- Zr2Ir2Si [I4/mmm], no spin: DFT (r2SCAN) E_form -0.25 eV/atom
- NiW2Ta [No. 129]: DFT-PBE mass density 16.47 g/cc, energy relative to competing phases 20 meV atom⁻¹, E_coh per atom 7.58 eV/atom, Fermi-level density of states 0.36 per eV per atom
- Pd4RuTi3 [No. 123]: DFT (r2SCAN) B0 190 GPa
- RbRu4As3Se [I4/mmm]: the learned potential PET-MAD, at its own relaxed structure and not DFT's MLIP-optimized volume 22.30 Å³ per atom, E_form (relaxed and evaluated with an ML potential) -0.343 eV/atom, energy above the hull after geometry optimization with a machine-learning force field alone 135 meV atom⁻¹
- CuNiO(SO4) [C2/c]: r2SCAN+U largest atomic magnetic moment 1.70 μB, Js 0.00 T, lowest energy among non-FM spin configurations, referenced to FM -11 meV per magnetic atom
- Hg13Mn2Li2O3 [No. 8]: DFT (r2SCAN) magnetic moment per atom 0.02 μB per atom
- BiBrCl2 [Pnma]: r2SCAN+D4 magnetic moment per atom 0.00 μB per atom
- Ca2MnAs2 [Ibam]: DFT (r2SCAN) mass density 3.94 g/cc, energy relative to competing phases -26 meV atom⁻¹, E_coh per atom 3.80 eV/atom
- CoCa4O5 [No. 166]: DFT (r2SCAN) average volume per atom 12.8 Å³ per atom
- Nb2GaB2 [P4/mbm]: DFT (r2SCAN) E_form -0.45 eV/atom
- Ni2Mg3As [No. 227]: DFT (r2SCAN) E_form -0.32 eV/atom
- Cs12Ag2S5 [Imm2]: DFT-PBE E_form -0.77 eV/atom